r²SCAN+rVV10 predicts that BaKPSe4 in Pnma, no. 62 has an average electron effective mass of 0.67 mₑ.

r²SCAN+U predicts that CoMnPa2O8 in I-4 has an average electron effective mass of 7.60 mₑ.

r2SCAN meta-GGA predicts that Nb2Rh2InBi in I-42d has an average electron effective mass of 0.33 mₑ.

r2SCAN meta-GGA gives thallium(I) iodate in R3m, no. 160 an average electron effective mass of 0.54 mₑ.

r2SCAN meta-GGA gives CaNpO8P2 in C2, no. 5 an average electron effective mass of 27.00 mₑ.

r²SCAN+rVV10 gives Rb3DyHo2S6 in C2/m an average electron effective mass of 0.53 mₑ.

r²SCAN+rVV10 predicts that Cl6K3Na2Rb in C2/m, no. 12 has an average electron effective mass of 0.44 mₑ.

r2SCAN meta-GGA predicts that Cd3ZnF8 in Pm-3m has an average electron effective mass of 0.41 mₑ.